Computed values

At the DFT-r2SCAN level, CaAlSi(10-13) surface (space group P63/mmc, no. 194) shows a surface energy of 0.89 J/m².
According to DFT-r2SCAN, Pt6Tl4B (space group R-3m, no. 166) has a volume of 19.2 Å³ per atom.
In experiments on NaInSi2O6 (C2/c), the density is 4.13 g/cm³ (pyroxene, calculated from X-ray cell). At the DFT-r2SCAN level, NaInSi2O6 (space group C2/c) shows a density of 4.13 g/cm³, an energy above competing phases of -30 meV/atom and a cohesive energy of 5.62 eV/atom.
At the DFT-r2SCAN level, Ni7Sb2As6 (space group P-3m1, no. 164) shows a density of 7.86 g/cm³, a cohesive energy of 3.91 eV/atom and a states at Fermi level of 0.497 per eV per atom.
According to DFT-HSE06, GaRhF6 (space group R-3, no. 148) has a volume of 12.1 Å³ per atom.
According to our DFT code (PBEsol), HfO2: monoclinic HfO2 with 1 Al and 1 N added, and 1 Hf and 2 O removed, in charge state −2, structure d482d9 has an energy from the start of -0.23 eV.
According to DFT-r2SCAN, Si: the Si(001) surface with 1 C, 1 Ge and 1 H added, structure 75d8ea has an energy from the start of -4.09 eV.
According to r2SCAN+rVV10, BaSiO3 (space group P212121, no. 19) has a volume of 15.8 Å³ per atom.
According to r2SCAN+rVV10, Y3SbAs2 (space group P-3m1, no. 164) has a computed band gap of 0.00 eV.
According to DFT-r2SCAN, TaWSi4 (space group Cmmm, no. 65) has an energy of formation of -0.34 eV per atom.
According to drift-diffusion with capture rates from HSE06-corrected PBE levels and PBE couplings, Se–Ga in 2 µm of silicon, doped to 1.2e15 cm⁻³ has a log10 of the dark current of -20.0 A/cm².
At the r2SCAN+rVV10 level, La3SnS (space group Pm-3m, no. 221) shows a net moment of 0.00 μB per atom.
At the DFT-r2SCAN level, Mg2Rh (space group I4/mmm, no. 139) shows a computed band gap of 0.00 eV.
At the DFT-r2SCAN level, YIrSb (space group Pnma, no. 62) shows a density of 10.51 g/cm³, an energy above competing phases of -19 meV/atom, a cohesive energy of 5.61 eV/atom and a states at Fermi level of 0.43 per eV per atom.
At the VASP (PBE+U) level, Ag(100)|NiO|NiO|MgO at +1.3% strain shows a work function of 2.94 eV, an ordering energy of 46.2 meV and a work of separation of 0.468 J/m².
At the DFT-PBE level, CaAl4 (space group I4/mmm) shows an energy of formation of -0.19 eV per atom.
At the VASP (PBEsol with hybrid band edges) level, (Na, Ge)-codoped SnS (10^19.43 and 10^20.7 cm⁻³, respectively) grown at 200 °C and an anion share of 1 (remark: in holes, at the solubility limit) shows a log10 of the doping limit per cm³ of 18.54.
According to DFT-r2SCAN, ThTa8Ru (space group P4/nmm, no. 129) (no spin) has a volume of 19.0 Å³ per atom.
At the DFT-PBE level, ReSi2 (space group I4/mmm, no. 139) shows a net moment of 0.00 μB per atom.
At the r2SCAN+rVV10 level, RaSeS (space group P21/m, no. 11) shows a density of 5.83 g/cm³ and a cohesive energy of 4.03 eV/atom.
At the DFT-r2SCAN level, ZrPd8 (space group I4/mmm) shows a net moment of 0.00 μB per atom.
According to DFT-r2SCAN, Ba3Dy2O5Cl2 (space group I4/mmm, no. 139) (remark: 4f moments left out) has a net moment of 0.00 μB per atom.
According to VASP (PBEsol with hybrid band edges), GaSb:Zn (10% AlSb, [Zn] = 10^18.5 cm⁻³, growth temperature 525 °C, anion share 0.2) has a log10 of the holes per cm³ of 18.51, a log10 of the solubility per cm³ of 19.91 and a supersaturation of -0.494 eV.
At the DFT-r2SCAN level, Cs2HgF4 (space group I4/mmm, no. 139) shows an energy of formation of -2.40 eV per atom.
According to DFT-r2SCAN, TiRhAs(112) surface (space group Pnma, no. 62) has a work function of 4.45 eV.
At the DFT-PBEsol level, Pr2ThCo4I (space group P-6m2) shows an energy of formation of -0.43 eV per atom.
According to DFT-r2SCAN, BeMoO4 (space group I-4, no. 82) has an energy of formation of -2.36 eV per atom.
According to DFT-r2SCAN, Sr2PdAu(001) surface (space group P21/m, no. 11) has a work function of 2.16 eV.
According to DFT-r2SCAN, LiRuGa2 (space group Fm-3m, no. 225) has a density of 7.61 g/cm³, an energy above competing phases of 50 meV/atom, a cohesive energy of 3.74 eV/atom and a states at Fermi level of 0.39 per eV per atom.
At the r2SCAN+rVV10 level, K2CuVSe4 (space group Fddd) shows a density of 3.95 g/cm³, an energy above competing phases of -17 meV/atom and a cohesive energy of 3.76 eV/atom.
According to DFT-r2SCAN, the H_i defect in LaErAl4 (space group F-43m, no. 216) (remark: 4f moments left out) has a binding energy of one added H atom of -0.12 eV, a volume that one added H atom takes up of 3.6 Å³ and a change of the cell's net moment with one H atom added of 0.00 μB.
At the r2SCAN+rVV10 level, K3BO3 (space group P21/c, no. 14) shows a density of 2.63 g/cm³, an energy above competing phases of -88 meV/atom and a cohesive energy of 4.66 eV/atom.